Calculated properties

HSE06 gives Cd$_2$Ti (space group P6/mmm, no. 191) a net spin moment of 0.51 μB/atom.
r2SCAN gives Co$_3$GeSr$_2$ (space group R-3m, no. 166) (remark: doubtful: it relaxed to a cell whose proportions differ from the given one's by over 8%) a net spin moment of 0.75 μB/atom.
LDA+SOC predicts that MnV$_4$W (space group F-43m, no. 216) has a net spin moment of 0.27 μB/atom.
PBEsol gives CoFe (space group Amm2, no. 38) (remark: doubtful: the cells may be in different spin or electronic states, so their differences needn't come from the stated change) a net spin moment of 0.18 μB/atom. In the lab, CoFe (CsCl type (B2), Pm-3m) shows a saturation moment per atom of 2.35 μB (atomically ordered).